{"compound": "melt-quenched amorphous GeSiTeS (atomic ratio Ge:Si:Te:S = 22:24:6:48)", "method": "r²SCAN with HSE06's shift", "remark": "a learned potential made the glass", "n(1550 nm)": 2.507}
{"compound": "melt-quenched amorphous Sn–Ga–Al–In–O (23.9 at.% Sn, 4.9 at.% Ga, 3.2 at.% Al, 3.2 at.% In and 64.8 at.% O)", "method": "r²SCAN+rVV10", "remark": "a learned potential made the glass", "harmonic cV at 100 K [J/g·K]": 0.161, "harmonic cV at 150 K [J/g·K]": 0.244, "harmonic cV at 200 K [J/g·K]": 0.310, "harmonic cV at 250 K [J/g·K]": 0.360, "harmonic cV at room temperature [J/g·K]": 0.398, "harmonic cV at 400 K [J/g·K]": 0.446}
{"compound": "melt-quenched amorphous Zn–Ga–Si–O (25.7 at.% Zn, 14.2 at.% Ga, 4.4 at.% Si and 55.8 at.% O)", "method": "r²SCAN+rVV10", "remark": "a learned potential made the glass", "κ_min (Cahill-Pohl, 300 K) [W/(m·K)]": 0.97, "high-temperature k_min from the Cahill model [W/(m·K)]": 1.1, "longitudinal acoustic (LA) sound velocity vLA [km s⁻¹]": 5.19, "transverse sound velocity [km s⁻¹]": 2.65}
{"compound": "melt-quenched amorphous Al–Mg–B–Ti–O (24.8 at.% Al, 6.9 at.% Mg, 5.7 at.% B, 3.3 at.% Ti and 59.3 at.% O)", "method": "r²SCAN+rVV10", "remark": "a learned potential made the glass", "κ_min (Cahill-Pohl, 300 K) [W/(m·K)]": 1.4, "high-temperature k_min from the Cahill model [W/(m·K)]": 1.8, "longitudinal acoustic (LA) sound velocity vLA [km s⁻¹]": 7.41, "transverse sound velocity [km s⁻¹]": 4.03}